A neutral Zn antisite on the Hf site in C15 HfZn2 (Fd-3m, #227) (24-atom cell, Zn-rich) was studied in PET-OMAD-S (machine-learned potential), where its defect formation energy equals -0.1 eV.
A neutral missing F atom in RbBe2BO3F2 (R32, #155) (36-atom cell, from the pure elements) was studied in r²SCAN+D3(BJ), where its defect formation energy equals 7.1 eV.
A neutral Si vacancy in TiSi (Cmmm) (32-atom cell, Ti-rich) was studied in MACE-MPA-0 (machine-learned potential), where its defect formation energy equals 0.7 eV.
Within PBE, a neutral P vacancy in Ga4As3P (P-43m) (32-atom cell, from the pure elements) is found to have a defect formation energy of 3.3 eV.
Within PBE+D3(BJ), a neutral missing O atom (site 2 of 2) in ordered Sr0.5Ca0.5Au2O4 (I-4, #82) (28-atom cell, from the pure elements) (remark: doubtful: it includes the strain energy of another functional's geometry) is found to have a defect formation energy of 1.9 eV.
A neutral missing Sr atom in BaSr2O3 (P-3m1, #164) (24-atom cell, from the pure elements) was studied in r2SCAN (remark: doubtful: it includes the strain energy of another functional's geometry), where its defect formation energy equals 8.0 eV.
A neutral Co vacancy in CoNiSi4 (P4/mmm) (24-atom cell, from the pure elements) was studied in MACE-MPA-0 (machine-learned potential), where its defect formation energy equals 3.1 eV.
A neutral Mg antisite on the In site in Mg4InSb (R-3m, #166) (24-atom cell, from the pure elements) was studied in PBEsol, where its defect formation energy equals 1.4 eV.
Within MACE-MPA-0 (machine-learned potential), a neutral missing O atom in Sc2MgO4 (Fd-3m, #227) (28-atom cell, from the pure elements) is found to have a defect formation energy of 7.1 eV.
Within PET-MAD-S 1.6 (machine-learned potential), a neutral native Sr interstitial in SrAl2Si2 (P-3m1, #164) (30-atom cell, from the pure elements) is found to have a defect formation energy of 2.1 eV.
A neutral Lu vacancy in RbLuOS (R3m) (28-atom cell, from the pure elements) was studied in r²SCAN+rVV10 (remark: doubtful: it includes the strain energy of another functional's geometry), where its defect formation energy equals 9.0 eV.
Within r2SCAN, a neutral N interstitial in Pt2Sn3 (P6_3/mmc, #194) (30-atom cell, Pt-rich) (remark: doubtful: it includes the strain energy of another functional's geometry) is found to have a defect formation energy of 2.8 eV.